First-principles data

| Crystal | Space group | Case | Functional | Result |
|---|---|---|---|---|
| MgScPt | Cmcm | -4.5% biaxial strain in the (001) plane | LDA | DOS near EF (about ±0.2 eV) 0.643 states/eV per atom |
| TiNbRu2 | P4/mmm | - | revTPSS | DOS near EF (about ±0.2 eV) 0.982 states/eV per atom; mean magnitude of the group velocity on the Fermi surface 3.285 10⁵ m/s |
| orthorhombic nickel germanide | Pnma | - | r²SCAN+SOC | DOS near EF (about ±0.2 eV) 0.306 states/eV per atom |
| PdGeSi | I4mm | - | optB88-vdW | DOS near EF (about ±0.2 eV) 0.523 states/eV per atom; mean magnitude of the group velocity on the Fermi surface 7.745 10⁵ m/s |
| Au5InGe | P4/mmm | - | r²SCAN | DOS near EF (about ±0.2 eV) 0.323 states/eV per atom |
| Ag3GeS4 | I-42m | - | rev-vdW-DF2 | DOS near EF (about ±0.2 eV) 0.731 states/eV per atom |
| YIr2Ga2 | I4/mmm | - | HSE | DOS near EF (about ±0.2 eV) 0.343 states/eV per atom |
| VWGe4 | C2/m | - | HSE | DOS near EF (about ±0.2 eV) 0.294 states/eV per atom |
| SrAlSi | I4_1md | - | OFR2 | DOS near EF (about ±0.2 eV) 0.418 states/eV per atom |
| IrPt | R-3m | fixed IrRh cell | GGA-PBEsol | DOS near EF (about ±0.2 eV) 1.250 states/eV per atom; mean magnitude of the group velocity on the Fermi surface 5.137 10⁵ m/s |
| LaPdMnGe2 | I-4m2 | - | WC | DOS near EF (about ±0.2 eV) 0.474 states/eV per atom; spin polarisation near the Fermi level -1.43 %; largest local spin magnetic moment μ_spin 3.468 μ_B |
| rock salt zirconium nitride | - | +1.2% uniaxial deformation along [001] | revTPSS | DOS near EF (about ±0.2 eV) 0.335 states/eV per atom; mean magnitude of the group velocity on the Fermi surface 10.09 10⁵ m/s; strain energy 2.652 meV atom⁻¹; longitudinal stress in uniaxial tension (+) or compression (−) 5.979 GPa |
| PtIn2 | Fm-3m | +1.2% biaxial strain parallel to (111) | LDA | DOS near EF (about ±0.2 eV) 0.371 states/eV per atom; mean magnitude of the group velocity on the Fermi surface 11.52 10⁵ m/s; strain energy 2.371 meV atom⁻¹; mean in-plane normal stress in the tension-positive convention 1.663 GPa |
| ReRh2 | Immm | - | rev-vdW-DF2 | DOS near EF (about ±0.2 eV) 0.900 states/eV per atom; mean magnitude of the group velocity on the Fermi surface 4.511 10⁵ m/s |
| SrMgAu2Sn | I-4m2 | - | HSE | DOS near EF (about ±0.2 eV) 0.436 states/eV per atom; Hill-averaged shear modulus GH 21.14 GPa; Young's modulus E in the Hill approximation 57.01 GPa; single-crystal elastic constant C11 94.68 GPa; single-crystal elastic constant C12 33.20 GPa; single-crystal elastic constant C13 55.49 GPa |
| ordered Mg0.5Zn0.5Ti | P4mm | fixed MgSc2Zn cell | HSEsol+SOC | DOS near EF (about ±0.2 eV) 0.563 states/eV per atom; mean magnitude of the group velocity on the Fermi surface 3.931 10⁵ m/s |